* Ta3Mo2Ir (space group Cmmm): r2SCAN colour CIELAB (L*) 84, colour CIELAB (a*) -3, colour CIELAB (b*) 4, colour CIELAB (C*) 5
* Mg₅Au (space group Cmmm): r2SCAN colour CIELAB (L*) 93, colour CIELAB (a*) 0.00, colour CIELAB (b*) -2, colour CIELAB (C*) 3
* SrMg4In8 (space group I4/mmm): r2SCAN colour CIELAB (L*) 90, colour CIELAB (a*) 0.00, colour CIELAB (b*) -2, colour CIELAB (C*) 2
* Zr3Ag5 (space group P4/mmm): r2SCAN colour CIELAB (L*) 86, colour CIELAB (a*) 0.00, colour CIELAB (b*) 6, colour CIELAB (C*) 6
* Zr2Pt9Au (space group P4/mmm): r2SCAN colour CIELAB (L*) 84, colour CIELAB (a*) -5, colour CIELAB (b*) 5, colour CIELAB (C*) 7
* Pd₅Pt₅Cu₂ (space group C2/m): r2SCAN colour CIELAB (L*) 88, colour CIELAB (a*) 0.00, colour CIELAB (b*) 4, colour CIELAB (C*) 4
* SrAuZnSn₂ (space group I4̄m2): r2SCAN colour CIELAB (L*) 80, colour CIELAB (a*) -4, colour CIELAB (b*) -1, colour CIELAB (C*) 5
* La₂MgAg₄Ga₃ (space group P4̄m2): r2SCAN colour CIELAB (L*) 79, colour CIELAB (a*) 0.00, colour CIELAB (b*) 9, colour CIELAB (C*) 9